Task: estimate the GGA-PBEsol result for a (110)-oriented surface of ScZrRuCo (space group P4mm, #99) (6.7 Å film).
Answer: surface energy per unit area 2.19 J/m²

Q: What does r2SCAN+D3(BJ)-ATM give for a (10-10)-oriented surface of YAgSe2 (space group P-3m1, #164) (13.9 Å film)?
A: The surface energy per unit area is 0.76 J/m².

Q: What does r²SCAN give for a (110)-oriented surface of V8Mo4Cr (space group C2/m, #12) (7.6 Å film)?
A: The surface energy per unit area is 3.16 J/m².

Q: What does r2SCAN+SOC give for a (10-10)-oriented surface of YScN2 (space group R-3m, #166) (6.7 Å film) (remark: doubtful: it includes the strain energy of another functional's geometry)?
A: The surface energy per unit area is 2.98 J/m².

Task: estimate the HISS result for a (100)-oriented surface of AgSnBi (space group I4mm, #107) (8.4 Å film) (remark: doubtful: it includes the strain energy of another functional's geometry).
Answer: surface energy per unit area 0.48 J/m²

Task: estimate the DFT-LDA result for the (110) surface of CoNi3Cu2 (space group P4mm) (7.0 Å film) (remark: doubtful: it includes the strain energy of another functional's geometry).
Answer: surface energy per unit area 2.92 J/m²

Q: What does PET-OMat-S (machine-learned potential) give for a (110)-oriented surface of Mn4FePtNi4 (space group P4/m, #83) (18.8 Å film)?
A: The surface energy per unit area is 1.90 J/m².

Task: estimate the HSE result for a (010)-oriented surface of PdNiAu2Sn6 (space group P21/c, #14) (6.4 Å film) (remark: doubtful: it includes the strain energy of another functional's geometry).
Answer: surface energy per unit area 0.56 J/m²

Q: What does r2SCAN+SOC give for a (101)-oriented surface of tungsten digermanide (WGe2) (space group I4/mmm, #139) (12.3 Å film)?
A: The surface energy per unit area is 1.48 J/m².

Q: What does HSE give for the (11-20) surface of Mg4Ag3Sn (space group R-3m) (11.8 Å film) (remark: doubtful: it includes the strain energy of another functional's geometry)?
A: The surface energy per unit area is 0.69 J/m².

Q: What does PBEsol+SOC give for a (110)-oriented surface of CrRh4 (space group I4/m, #87) (4.2 Å film)?
A: The surface energy per unit area is 3.02 J/m².

Task: estimate the HSE result for a (11-20)-oriented surface of ScInSe2 (space group R3m, #160) (5.7 Å film).
Answer: surface energy per unit area 0.51 J/m²

Task: estimate the PBEsol+SOC result for the (10-10) surface of Hf2Mn3Ge (space group P63/mmc) (4.3 Å film) (remark: doubtful).
Answer: surface energy per unit area 2.99 J/m²

Q: What does HSE give for a (100)-oriented surface of CaPt2Ga2 (space group P4/nmm, #129) (4.1 Å film) (remark: doubtful: it includes the strain energy of another functional's geometry)?
A: The surface energy per unit area is 1.03 J/m².

Q: What does HSE03 give for a (11-20)-oriented surface of PrAlH6 (space group R-3m, #166) (6.3 Å film) (remark: doubtful: it includes the strain energy of another functional's geometry)?
A: The surface energy per unit area is 0.40 J/m².

Task: estimate the GGA-PBEsol result for a (001)-oriented surface of FePdSb4 (space group P21/c, #14) (12.8 Å film).
Answer: surface energy per unit area 0.51 J/m²